Crystal & Case & Theory & Remark & ⁶⁹Ga quadrupole coupling constant [MHz] & N↑ − N↓ in the atom's Voronoi cell [electrons] \\
\hline
GaN & vacancy-Si pair (Va$_{\mathrm{Ga}}$–Si$_{\mathrm{Ga}}$), charge 0, spin 1, about C1 symmetry, nucleus: Ga with 4 N at 1.92 to 1.95 Å, 1.92 Å from the atom with the most spin & PBEsol on HSE06 geometries & the ground state is unsure & 10.9 & -0.003 \\